PBEsol+SOC run on Zr4InSnC2 [P-6m2, No. 187] finished: resistivity rise at 300 K = 0.39 % per K, resistivity at 77 K = 2.7 μΩ cm, resistivity of 8nm wire along best of three axes at 300 K = 27 μΩ cm, current weighted mean free path at 300 K = 11 nm, Drude lifetime at 300 K = 18 fs, electronic thermal conductivity by Wiedemann Franz at 300 K = 37 W/(m K)